Simulation summary

Bi2Ge3O9 (P63/m), Re substituting for Bi, 1 in 4 by PBEsol (remark: doubtful: two programs disagree under PBEsol) => highest spin moment of any atom 1.139 μ_B
ClEuO₃Ti, (100) thin film, about 9 Å thick, with S for the outermost O by HSE12 => highest spin moment of any atom 5.988 μ_B
FOPu (P4/nmm) by r²SCAN => highest spin moment of any atom 4.971 μ_B
wurtzite MnSe (101̄0), 3.6 Å film by SCAN+rVV10 (remark: not the ground state) => highest spin moment of any atom 4.504 μ_B
AgCoCl3, sheet by r2SCAN+rVV10 => highest spin moment of any atom 2.551 μ_B
DyK₃O₈V₂ (P3̄m1) by r²SCAN (remark: not the ground state) => highest spin moment of any atom 4.902 μ_B
1T-PtSe₂, Re-for-Pt substitution, 1 in 9 by r2SCAN+rVV10 (remark: doubtful) => highest spin moment of any atom 1.943 μ_B
Cd₆Hg₄SbSe₁₁Zn₂ (Cm) by PBEsol (remark: doubtful: the moment doesn't fit the electron count, so bands are partly filled on this k-mesh) => highest spin moment of any atom 0.146 μ_B
AsI₆MnTl (112̄0) (P312), 14.6 Å film by GAM => highest spin moment of any atom 4.426 μ_B
Ba₂CaO₆Ru (1 1 0) (Fm3̄m), 5.9 Å film by vdW-DF2 (remark: not the ground state) => highest spin moment of any atom 1.161 μ_B
Fe₅O₈, (110) thin film, about 10 Å thick, with Se for the outermost O by HSE06 => highest spin moment of any atom 4.051 μ_B
F₂OV (Imm2), atomically thin sheet, 3 layers by r2SCAN+D3(BJ) => highest spin moment of any atom 1.080 μ_B
Cl₃FRb₂V (1 0 0) (Immm), 6.3 Å film by r2SCAN+D3(BJ)-ATM (remark: not the ground state) => highest spin moment of any atom 2.342 μ_B
MnO₆Ti₂Zn (R3) by LDA => highest spin moment of any atom 4.590 μ_B
RbNdS2 (R-3m) by r²SCAN => highest spin moment of any atom 2.700 μ_B
Pd5Ni (P4/mmm), (110) surface, 3.8 Å film by r²SCAN => highest spin moment of any atom 1.291 μ_B